r2SCAN meta-GGA predicts that CaMn₂P₂(101̄0) [P3̄m1] (outermost layer MnP, subsurface Ca, from the bulk band edges) has an electron affinity (EA) of 3.98 eV.